First-principles data

FrAgCu2Se2 in C2/m was studied in r²SCAN+rVV10, where its field gradient Vzz (Fr) equals -4.13 ×10²¹ V/m², its field gradient's asymmetry (Fr) equals 0.38, its field gradient Vzz (Ag) equals -16.8 ×10²¹ V/m², its field gradient's asymmetry (Ag) equals 0.04, its field gradient Vzz (Cu) equals -7.40 ×10²¹ V/m² and its field gradient's asymmetry (Cu) equals 0.06.

Within r²SCAN, Mg4Pd9Al24 in P-1 is found to have a plasma frequency of 3.75 eV, a rms Fermi velocity of 6.25 ×10⁵ m/s, a resistivity times mean free path of 23.7 ×10⁻¹⁶ Ω m², a lowest plasma frequency of 2.69 eV, a highest plasma frequency of 4.25 eV and a resistivity times mean free path along best axis of 18.9 ×10⁻¹⁶ Ω m².

Within r²SCAN+rVV10, BaAuSb3 (barium gold antimonide) in P2_1/m is found to have a states at the Fermi level per eV per atom of its element (Ba 5d) of 0.23, a states at the Fermi level per eV per atom of its element (Au 5d) of 0.11, a states at the Fermi level per eV per atom of its element (Sb 5s) of 0.049 and a states at the Fermi level per eV per atom of its element (Sb 5p) of 0.39.

Within HSE06, CsTlRhF6 (cesium thallium rhodium fluoride) in P312 is found to have a calculated least direct gap of 0.97 eV.

Within r²SCAN + spin-orbit coupling, Pb4ZrTi3O12 in I4mm is found to have a valence spin splitting of 9 meV and a conduction spin splitting of 0.00 meV.

the Sr-Ag-Zn compound Sr8AgZn2 in Cm was studied in r²SCAN, where its net moment equals 0.03 μB per atom.

Within r²SCAN, LaScS2 (lanthanum scandium sulfide) in R3m is found to have a volume of 21.7 Å³ per atom.

Within r²SCAN+U+rVV10, (NH4)2CrF5 in Pnma is found to have a site moments (Cr) of 2.39 μB.